Simulation summary

LaRuSn (C2/m), (001) surface, 19.9 Å film by BLYP (remark: doubtful: it includes the strain energy of another functional's geometry) -> γ_surf 0.6 J/m^2
Y4IrAg3 (P4/mmm, #123), (110) surface plane, 9.9 Å film by vdW-DF-C09 (remark: doubtful: it includes the strain energy of another functional's geometry) -> γ_surf 1.4 J/m^2
LaCoC (P21/c, #14), (010) surface plane, 12.5 Å film by LDA (remark: doubtful: it includes the strain energy of another functional's geometry) -> γ_surf 1.6 J/m^2
Sc4RhPt2Zn (R-3m), (10-10) surface, 6.6 Å film by r²SCAN -> γ_surf 1.6 J/m^2
V11Ir (Immm, #71), (001) surface plane, 12.5 Å film by OFR2 (remark: doubtful: it includes the strain energy of another functional's geometry) -> γ_surf 2.9 J/m^2
Ir5Pd (P-3m1, #164), (10-10) surface plane, 7.0 Å film by PBEsol -> γ_surf 3.0 J/m^2
LaNiCuGa (R3m), (11-20) surface, 6.3 Å film by HSE12s (remark: doubtful: it includes the strain energy of another functional's geometry) -> γ_surf 1.2 J/m^2
YNi2Sb2 (P4/nmm, #129), (100) surface plane, 8.7 Å film by r2SCAN+rVV10 -> γ_surf 1.0 J/m^2
ZrTe2 (C2/m), (010) surface, 11.6 Å film by PBEsol -> γ_surf 0.9 J/m^2
Tl2Se5 (C2/m, #12), (010) surface plane, 12.3 Å film by HSE06 -> γ_surf 0.1 J/m^2
ordered CdSe0.5Te0.5 (P4/nmm, #129), (100) surface plane, 4.2 Å film by vdW-DF3-opt2 (remark: doubtful: it includes the strain energy of another functional's geometry) -> γ_surf 0.4 J/m^2
HfIr2In (I4/mmm, #139), (100) surface plane, 8.6 Å film by r2SCAN+D3(BJ)+SOC (remark: doubtful: it includes the strain energy of another functional's geometry) -> γ_surf 2.5 J/m^2
Ta2WC3 (I4/mmm, #139), (001) surface plane, 19.8 Å film by LDA (VWN) (remark: doubtful: it includes the strain energy of another functional's geometry) -> γ_surf 1.7 J/m^2
MoNi2 (P6/mmm, #191), (11-20) surface plane, 10.1 Å film by HSE06 (remark: doubtful: it includes the strain energy of another functional's geometry) -> γ_surf 2.8 J/m^2
Li4ZnN2 (R-3m, #166), (11-20) surface plane, 7.2 Å film by r²SCAN -> γ_surf 0.9 J/m^2
CuCdGaS3 (Cm, #8), (010) surface plane, 7.7 Å film by LDA (remark: doubtful: it includes the strain energy of another functional's geometry) -> γ_surf 0.6 J/m^2
Sc2TiZn3 (P4/mmm), (110) surface, 4.6 Å film by r²SCAN -> γ_surf 1.6 J/m^2
Sn3Se4 (C2/m), (110) surface, 11.5 Å film by HSE06 (remark: doubtful: it includes the strain energy of another functional's geometry) -> γ_surf 0.1 J/m^2
PdCu4Zn5 (P4/mmm, #123), (110) surface plane, 4.2 Å film by HSE06 (remark: doubtful: it includes the strain energy of another functional's geometry) -> γ_surf 1.1 J/m^2
Sr2SnS3 (C2/c, #15), (001) surface plane, 7.9 Å film by r2SCAN+rVV10 -> γ_surf 0.6 J/m^2
SrAgAl2Si (Imm2, #44), (100) surface plane, 6.3 Å film by HISS+SOC (remark: doubtful: it includes the strain energy of another functional's geometry) -> γ_surf 1.1 J/m^2
Y3AuAl3Si2 (P-62m, #189), (10-10) surface plane, 6.0 Å film by r²SCAN -> γ_surf 1.2 J/m^2
IrNi5 (Cm, #8), (010) surface plane, 3.8 Å film by PBEsol -> γ_surf 2.8 J/m^2
CaZnGe (P63/mmc, #194), (11-20) surface plane, 8.5 Å film by BEEF-vdW (remark: doubtful: it includes the strain energy of another functional's geometry) -> γ_surf 1.0 J/m^2